crystal  symmetry  method  bulk modulus [GPa]
Cs$_{3}$AgI$_{2}$  Cmcm  r2SCAN  9
Ca2NiCoN2  P42/mnm  r2SCAN  113
WFe$_{2}$CoP$_{2}$  Pmn2$_{1}$  r2SCAN  237
Ti$_{13}$Ga$_{3}$B$_{20}$  P$\bar{6}$m2  r2SCAN  212
MgV$_{2}$O$_{3}$  Immm  r2SCAN+U  179
YScAl2O6  C2/c  r2SCAN  148
CoMnIn$_{2}$O$_{6}$  Pm  r2SCAN+U  183
Ni3Ir7  C2/m  r2SCAN  312
CoNi$_{4}$Pt  Cmmm  r2SCAN  219
Mn3TiTe4  P-43m  r2SCAN  40
Fe$_{6}$Al$_{9}$Ge  P4mm  r2SCAN  122
Ca$_{2}$C  P4$_{2}$/mnm  r2SCAN  50